{"compound": "Y2Ba2Ge4O13", "space_group": "C2/c, no. 15", "method": "HSE06 hybrid DFT", "theoretical minimum vertical gap between the valence and conduction bands [eV]": 5.50, "theoretical band gap with SOC [eV]": 5.50}